Simulation summary

GGA-PBEsol run on MgMnGe (P4/nmm) finished: theoretical band-gap energy = 0.0 eV
B3LYP run on ordered Si0.5Ge0.5 (P-4m2), +1.5% equibiaxial strain in (100), other strain components zero finished: theoretical band-gap energy = 1.6 eV; vs measured: Si0.5Ge0.5 (alloy, amorphous): optical gap = 1.43 eV (film, hydrogenated a-Si,Ge:H, about 50 at.% Ge, magnetron sputtered, Tauc plot)
HSE03 run on Sr2HfPtO6 (C2/m), under 20 GPa finished: theoretical band-gap energy = 3.6 eV
HSE06 run on Cu2SiSe3 (Cc), +2.25% biaxial strain in the (010) plane, other dimensions held finished: theoretical band-gap energy = 1.2 eV
HISS run on Eu2MgZnAl6 (C222) finished: theoretical band-gap energy = 0.0 eV
HSE06 run on stannite Cu2ZnSiTe4 (I-42m), (110) plane strained biaxially by +1.5% finished: theoretical band-gap energy = 0.9 eV; vs measured: unstrained Cu2ZnSiTe4 (stannite, I-42m): band gap = 1.47 eV (300 K, direct)
TPSSh run on FeTeCl7 (P1) finished: theoretical band-gap energy = 2.5 eV
LDA run on PtF4 (I41md), +1.5% uniaxial strain along [110] finished: theoretical band-gap energy = 1.2 eV